Simulation summary

| compound | space group | case | functional | remark | result |
|---|---|---|---|---|---|
| missing O atom near the interface of amorphous Al2O3 with amorphous SiO2 | - | at a depth of 4.5 Å in amorphous SiO2 from interface 2, 2-fold coordinated by Si, EF = E_VBM of a-Al2O3, relative to molecular O2 | HSE06 | one site in one model; not converged with the cell's size; not checked against measurements | E_form(q = +2) -0.38 eV |
| polar orthorhombic (Pca21) Hf0.5Zr0.5O2 with Y on 6.25% of the cation sites and compensating vacancies on 1.56% of the O sites | - | (001) film at -3% biaxial strain, one quasi-random Hf15Zr15Y2O63 cell, uniform polarization reversal through the tetragonal structure | r2SCAN | not checked against measurements | barrier height for polarization switching 49.2 meV per formula unit; total energy change on polarization reversal with the dopant configuration frozen 19.6 meV per formula unit; Psp (half the switching charge along c) 55.8 μC/cm² |
| gas-phase dissociative electron attachment e⁻ + Si(nPr)Cl → SiCl + nPr⁻ | - | - | r²SCAN-D4//ωB97X-D3(BJ) | not checked against measurements | 0 K thermochemical threshold energy 2.91 eV |
| MgO(100) from a bare start, with 0.7 O per nm² substituted, each by 2 Br | - | reaction O(surface) + Br2(g) → 2 Br(surface) + 1/2 O2(g), cell area 1.41 nm² | rev-vdW-DF2//r²SCAN+rVV10 | not checked against measurements | mean reaction energy between zero coverage and this coverage 0.83 eV |
| (101) surface of α-cristobalite SiO2 with a single-silanol density of 4.9 nm⁻² | - | Hf atom (in C16H41HfN4; bonded to 4 N, and to O of the surface) of reacted Hf(NEt2)4 (turned into C16H41HfN4 (with H from the slab, on O)), coverage 0.61 × 10¹⁴ cm⁻² | r²SCAN on r²SCAN+rVV10 geometries | other products may be lower | net Bader charge of the hafnium atom in the ground state 2.42 e; Bader atomic charge q(Hf) in the core-hole final state, hole charge counted 2.42 e; core-hole-induced increase in the adsorbate's Bader electron count (overestimates CT) 0.13 |
| amorphous Ga-Zn oxide (Ga:Zn = 2:1) | - | O atom (bonded to 1 Ga and 3 Zn at 1.86 to 2.09 Å), defect-free, quenched sample 1 | r2SCAN | such values missed their lab check; a learned potential made the glass | ¹⁷O quadrupolar coupling constant C_Q 2.32 MHz; electric field gradient asymmetry parameter 0.79 |
| untwisted (0°) bilayer of PtSe2 atop SnS2 with the stacking sequence AbC AbC | - | stacking listed bottom to top, anions in uppercase, layers strained to a common in-plane lattice constant | optB86b-vdW | not checked against measurements | electrostatic potential of the top vacuum region relative to the bottom one 7.0 mV; wavenumber of the rigid-layer shear mode 21.0 cm-1; interlayer breathing mode frequency in the rigid-layer approximation 26.7 cm-1 |
| gaseous ZrHCl2⁻ | - | triplet, anion of: dichlorohydridozirconium | r²SCAN-D4//ωB97X-D3(BJ) | the singlet is spin-contaminated, so the true gap may differ much; a ground state's spin is unsure | ΔE(triplet → singlet) excluding zero-point energy 0.06 eV |
| Sn replacing In, plus added H, near the interface of an amorphous HfO2 layer on amorphous In2O3 | - | z = 0.3 Å into amorphous In2O3, with z = 0 at interface 1 | HSE06 | one site in one model; its depth differs with its charge; not checked against measurements | hydrogen binding energy (positive when bound, relative to the free atom) for EF at the top of the valence band of amorphous In2O3 5.40 eV; binding energy Eb referenced to an isolated H atom, positive for a bound state, for the Fermi level at the middle of the amorphous In2O3 band gap 4.38 eV; E_bind of H (isolated-atom reference, positive = stable against loss of the atom), EF at the amorphous In2O3 CBM 3.36 eV |
| single gas-phase pair of neutral As and Cd atoms | - | spin-polarized (unrestricted), lowest state found | scalar-relativistic r²SCAN | - | twice the total spin projection (2S_z) at 1.4 Å 1; twice the total spin projection (2S_z) at 1.5 Å 1; twice the total spin projection (2S_z) at 1.6 Å 1; twice the total spin projection (2S_z) at 1.8 Å 1; twice the total spin projection (2S_z) at 2 Å 1; twice the total spin projection (2S_z) at 2.2 Å 1 |
| amorphous HfO2 with 6.7 OH per nm² | - | reaction HfCl4 → HfCl3* + Cl* at a full inhibitor layer of bis(dimethylamino)dimethylsilane (bound by SiMe2(NMe2)2 + H* → SiC4H12N* + C2H7N; 1.7 per nm²), less one molecule per cell,, 1.19 nm² cell, gas at 10 Pa | transition-state theory on ωB97M-V//r²SCAN+rVV10 | not checked against measurements; one patch of a glass that a learned potential made; with estimated vibrations | log10(k/s⁻¹) from the adsorbed state at 250 °C 9.5 |
| pristine (10-10) facet of hexagonal wurtzite ZnO | - | etch step PF3(g) → F (on 2 Zn) + PF2 (on 1 O and 1 Zn) (PF3 breaking its P-F bond), in-plane cell area of 1.34 nm² | r²SCAN+rVV10 | the saddle covers only a later part of the step; charges from the smooth valence density | transition-state Bader charge q of the reacting zinc atom 1.33 e; transition-state Bader charge q of the reacting oxygen atom -1.44 e; transition-state Bader charge q of the reacting phosphorus atom 2.33 e; transition-state Bader charge q of the reacting fluorine atom -0.74 e |
| a shorted capacitor of tetragonal (P4mm) BaTiO3 (001) between Ir-ended IrAl(001) electrodes | - | 16 cation planes thick, ending in TiO2 below and BaO above, CsCl-type IrAl strained to fit the film, abrupt single-domain model | TASK on r²SCAN+rVV10 geometries | not checked against measurements; the electrode is strained by up to 6.2%; carriers spilled into the film in r2SCAN+rVV10, so barriers and fields reflect a pinned band edge, not the interface | change in mean electron barrier of both interfaces on polarization reversal (Pup − P_down) 0.83 eV |
| TiSi2 | Fddd, #70 | random distribution of Ge on the Si sublattice, Si-site fraction 18%, overall site fraction 11.9/100, no phonons, direction-averaged | r²SCAN + Kubo-Greenwood on PBEsol geometries | not checked against measurements; over 15% unsure, as the sampled cells differ; the extrapolation to zero broadening is over 20% unsure; may be somewhat high, as the method gives the perfect crystal a resistivity too | residual (zero-temperature) resistivity 4.2 micro-ohm cm; ρ_res/c (c = defect concentration) 0.35 μΩ cm per % of sites |
| bare W(110) | - | reaction MoOF4 → MoF4* + O* at a full inhibitor layer of butanethiol (bound by BuSH → C4H9* + S* + ½ H2; 2.7 per nm²), less one molecule per cell,, 1.48 nm² cell | r²SCAN+rVV10 | not checked against measurements | transition-state level, with the zero of energy at the separated reactants -4.00 eV; energy barrier with respect to the adsorbed state 0.06 eV; ΔETS = ETS(with inhibitor) − ETS(without inhibitor), best site on each surface 0.27 eV; reaction energy from the separated reactants to the adsorbed products -4.25 eV |
| the reaction Ti(NH2)CpCl3* → Ti(NH2)CpCl2* + Cl* on N/Ti-terminated TiN(100) | - | - | harmonic transition-state theory on r²SCAN+rVV10//rev-vdW-DF2 | the same calculation in rev-vdW-DF2 missed its lab check on barriers | log10(k1/s⁻¹), forward step, T = 200 °C 5.4; log10(k1/s⁻¹), forward step, T = 300 °C 6.8; log10(k1/s⁻¹), forward step, T = 400 °C 7.8; 300 °C reverse rate constant per site at unit coverages, log10(k/s⁻¹) 7.5 |
| silicon vacancy close to the Si(110)/SiO2 interface | - | 1.0 Å into the Si from interface 1, at a site bonded to 1 O + 3 Si, Fermi level at the VBM of Si, against Si | HSE06 | one site in one model; includes a wider rearrangement of the stack; not checked against measurements | E_form(q = +1) 1.95 eV; E_form(q = 0) 2.06 eV; E_form(q = -1) 3.18 eV; E_form(q = -2) 4.71 eV |
| bare Cu2O film surface, (111) orientation | - | reaction HfCl4 → HfCl3* + Cl* (dissociative adsorption), surface supercell of 1.24 nm² | HSE06-D3(BJ)//r²SCAN+rVV10 | r2SCAN+rVV10 missed its lab check on barriers; the reference surface relaxed to a lower form | activation energy with respect to the adsorbed reactant 0.46 eV; ΔE‡ measured from the infinitely separated reactants -3.37 eV; backward reaction barrier -0.07 eV; Ea,overall (largest energy increase from any state to a later one) 0.54 eV |
| Si | - | nearest-neighbor S(Si)–O(i) pair, charge +2, atom: S with 4 Si at 2.33 to 2.47 Å and 1 O at 2.84 Å, part of the defect | HSE06 ΔSCF on r²SCAN geometries | such values missed their lab check, which had only other elements; one k-point can split like atoms by about 0.3 eV; less sure, as charge may have moved towards the hole | S 2p core-level shift with respect to S_Si in the 0 charge state 1.43 eV |
| GaN(0001):H | - | reaction InCH3(g) + H* → InH(CH3)* (insertion in a surface bond) at a surface Ga atom, 75% H coverage of the top-layer atoms, lateral cell area 1.05 nm² | ωB97M-V//r²SCAN+rVV10 | not checked against measurements | adsorption energy before reaction (negative if bound) -2.21 eV |
| wet-etch step in which HF in water breaks the Si-O bond of the SiO2 cluster model Si(OSiH3)3-OH | - | associative pathway, 3 additional explicit waters, etchant concentration 1 mol/L | ωB97M-V/SMD//B3LYP-D4 | this method missed its lab check; the change with temperature is unreliable | largest free energy barrier at 80 °C measured from the reactants or any preceding minimum 70.7 kJ/mol; decadic logarithm of the Eyring–Polanyi rate per bond in s⁻¹ at 80 °C with etchant at 1 mol dm⁻³ 2.4 |
| Si-N bond breaking in silicon nitride (modeled by the cluster Si(NH2)2F-NHSiH3) by an aqueous F⁻/NH4⁺ etchant | - | extra explicit H2O: 3, etchant: 1 mol/L, preassociated, mechanism: associative | ωB97M-V/SMD//B3LYP-D4 | this method missed its lab check | Eel(product complex) − Eel(separated reactants) -146.2 kJ/mol |
| TiO2 in non-crystalline form | - | reaction Ti-O + NH3 → Ti-NH2 + H-O of one molecule with one Ti-O bond, single typical site: bond length 1.82 Å, Ti under attack with 5 O neighbors, departing O with 2 Ti neighbors and a bond angle of 146° | r²SCAN on r²SCAN+rVV10 geometries | the same calculation in r2SCAN+rVV10 missed its lab check on reaction energies; a learned potential made the glass; other bonds change too; the search is unsure in glasses with a metal; the attacked bond doesn't fully break | net reaction energy E_rxn (reference: molecule in vacuum and empty glass matrix, negative values favorable) 1.74 eV |
| 2H-WSe2 | - | La(W) center | DD-RSH-CAM | - | d_min(La–Se), q = -3 2.78 Å; displacement of La from the lattice site in charge state -3 0.03 Å |